Computed values

* Al1 N1 (space group #186), recoil event initiated on the aluminum sublattice, wurtzite lattice, 4 N nearest neighbours, simulation cell of 192 atoms at 0 K, initial velocity at roughly 3° to [000-1] and 69° to the direction towards a bonded neighbour, along a line passing 0.2 Å from the N atom 3.1 Å in front, a single 106 eV recoil event: r2SCAN molecular dynamics primary knock-on atom (PKA) kinetic energy E_k at a simulation time of 3.27 fs 102.23 eV, primary knock-on atom (PKA) kinetic energy E_k at a simulation time of 4.93 fs 97.56 eV, primary knock-on atom (PKA) kinetic energy E_k at a simulation time of 7.05 fs 77.28 eV, primary knock-on atom (PKA) kinetic energy E_k at a simulation time of 10.8 fs 8.65 eV, primary knock-on atom (PKA) kinetic energy E_k at a simulation time of 16.19 fs 3.86 eV, primary knock-on atom (PKA) kinetic energy E_k at a simulation time of 23.91 fs 2.65 eV
* Ga1 N1 (space group #186), recoil event initiated on the nitrogen sublattice, hexagonal wurtzite lattice, struck atom bound to 4 gallium atoms, cell of 192 atoms at 0 K, knocked away from one of them at roughly 3° to the bond line, 68° from heading straight for a bonded atom and 107° from the hexagonal axis, initial line of flight missing the nitrogen atom 4.3 Å ahead by 1.4 Å, a single recoil of 17.2 eV: r2SCAN molecular dynamics primary knock-on atom (PKA) kinetic energy E_k at a simulation time of 2.92 fs 16.04 eV, primary knock-on atom (PKA) kinetic energy E_k at a simulation time of 3.66 fs 15.58 eV, primary knock-on atom (PKA) kinetic energy E_k at a simulation time of 5.14 fs 14.62 eV, primary knock-on atom (PKA) kinetic energy E_k at a simulation time of 8.24 fs 12.40 eV, primary knock-on atom (PKA) kinetic energy E_k at a simulation time of 11.57 fs 9.35 eV, primary knock-on atom (PKA) kinetic energy E_k at a simulation time of 17.44 fs 6.11 eV
* Se2 W1, recoil event initiated on the selenium sublattice, 2H polytype, coordination 3 to W, 168-atom box at 0 K, r2SCAN+rVV10-relaxed lattice, recoil direction about 3° from [11-20], 47° away from a neighbour bond, impact parameter 0.2 Å relative to the Se atom 3.3 Å ahead, single 29.7 eV recoil trajectory: r2SCAN molecular dynamics primary knock-on atom (PKA) kinetic energy E_k at a simulation time of 695.14 fs 0.05 eV, primary knock-on atom (PKA) kinetic energy E_k at a simulation time of 1037.85 fs 0.20 eV
* Sb2 Te3, recoil event initiated on the antimony sublattice, tetradymite, 140-atom cell, T = 0 K, lattice relaxed with r2SCAN+rVV10, knock-on atom with 6 Te neighbours, launched along [-0.84 1 -0.16 -0.28], 14° from pointing straight at a bonded neighbour, 0.8 Å miss distance from the Te atom 3.1 Å ahead, one MD trajectory, recoil energy 10.9 eV: r2SCAN molecular dynamics primary knock-on atom (PKA) kinetic energy E_k at a simulation time of 80.01 fs 0.63 eV, primary knock-on atom (PKA) kinetic energy E_k at a simulation time of 119.51 fs 0.12 eV, primary knock-on atom (PKA) kinetic energy E_k at a simulation time of 174.31 fs 0.18 eV, primary knock-on atom (PKA) kinetic energy E_k at a simulation time of 255.75 fs 0.82 eV, primary knock-on atom (PKA) kinetic energy E_k at a simulation time of 383.25 fs 0.02 eV, primary knock-on atom (PKA) kinetic energy E_k at a simulation time of 578.25 fs 0.12 eV
* N2 O1 Si2, recoil event initiated on the silicon sublattice, in sinoite (c < b < a), an atom bonded to 3 N and 1 O in a 200-atom cell at 0 K, recoiling along [-0.32 1 -0.84], 36° off-bond, 1.0 Å from the O atom 3.6 Å ahead, one 61.6 eV recoil event: r2SCAN molecular dynamics primary knock-on atom (PKA) kinetic energy E_k at a simulation time of 36.97 fs 7.47 eV, primary knock-on atom (PKA) kinetic energy E_k at a simulation time of 54.35 fs 1.71 eV, primary knock-on atom (PKA) kinetic energy E_k at a simulation time of 81.57 fs 0.65 eV, primary knock-on atom (PKA) kinetic energy E_k at a simulation time of 122.37 fs 1.27 eV, primary knock-on atom (PKA) kinetic energy E_k at a simulation time of 183.96 fs 0.59 eV, primary knock-on atom (PKA) kinetic energy E_k at a simulation time of 275.04 fs 0.32 eV
* Ga1 P1 (space group #216), recoil event initiated on the phosphorus sublattice, E_PKA = 39.1 eV, one run, T = 0 K, 144 atoms, CN = 4 (Ga), initial velocity along [0.32 -0.48 1], 26° off the PKA→bonded neighbor vector, impact parameter b = 1.0 Å to Ga 2.1 Å ahead: r2SCAN molecular dynamics (remark: may be off, as a trajectory didn't conserve energy well) primary knock-on atom (PKA) kinetic energy E_k at a simulation time of 38.16 fs 12.49 eV, primary knock-on atom (PKA) kinetic energy E_k at a simulation time of 58.14 fs 9.54 eV, primary knock-on atom (PKA) kinetic energy E_k at a simulation time of 88.44 fs 0.59 eV, primary knock-on atom (PKA) kinetic energy E_k at a simulation time of 130.88 fs 0.43 eV, primary knock-on atom (PKA) kinetic energy E_k at a simulation time of 194.32 fs 0.20 eV, primary knock-on atom (PKA) kinetic energy E_k at a simulation time of 289.85 fs 0.10 eV
* B1 N1 (space group #216), recoil event initiated on the boron sublattice, PKA coordinated by 4 N, 184-atom supercell, 0 K, recoil about 3° off [100] and 53° from the direction to a bonded neighbor, impact parameter 0.2 Å with the B atom 3.6 Å ahead, single trajectory, PKA energy 35.7 eV: r2SCAN molecular dynamics primary knock-on atom (PKA) kinetic energy E_k at a simulation time of 22.55 fs 0.11 eV, primary knock-on atom (PKA) kinetic energy E_k at a simulation time of 34.87 fs 0.88 eV, primary knock-on atom (PKA) kinetic energy E_k at a simulation time of 51.11 fs 0.85 eV, primary knock-on atom (PKA) kinetic energy E_k at a simulation time of 77.44 fs 0.27 eV, primary knock-on atom (PKA) kinetic energy E_k at a simulation time of 115.86 fs 0.17 eV, primary knock-on atom (PKA) kinetic energy E_k at a simulation time of 172.32 fs 0.17 eV
* ordered In0.5Ga0.5As, recoil event initiated on the gallium sublattice, CuAu-ordered ZB, knock-on atom with 4 As neighbours, 144-atom box at 0 K, recoil direction [0.32 -1 -0.62], 23° off the nearest bond, undeflected path passing 1.0 Å from the As atom 2.3 Å ahead, single 24.8 eV recoil run: r2SCAN molecular dynamics primary knock-on atom (PKA) kinetic energy E_k at a simulation time of 58.37 fs 4.57 eV, primary knock-on atom (PKA) kinetic energy E_k at a simulation time of 87.13 fs 0.05 eV, primary knock-on atom (PKA) kinetic energy E_k at a simulation time of 128.64 fs 0.25 eV, primary knock-on atom (PKA) kinetic energy E_k at a simulation time of 194.22 fs 0.48 eV, primary knock-on atom (PKA) kinetic energy E_k at a simulation time of 296.24 fs 0.31 eV, primary knock-on atom (PKA) kinetic energy E_k at a simulation time of 436.59 fs 0.28 eV
* Hf1 O2, recoil event initiated on the hafnium sublattice, monoclinic baddeleyite, a < b < c, β = 99°, bonded to 7 O, 192-atom supercell at 0 K, recoil along [0.39 -0.19 -1], 57° from pointing at a bonded neighbour, impact parameter 1.2 Å to the O atom 3.5 Å ahead, single trajectory at 42.8 eV recoil energy: r2SCAN molecular dynamics (remark: may be off, as a trajectory didn't conserve energy well) primary knock-on atom (PKA) kinetic energy E_k at a simulation time of 1040.06 fs 0.05 eV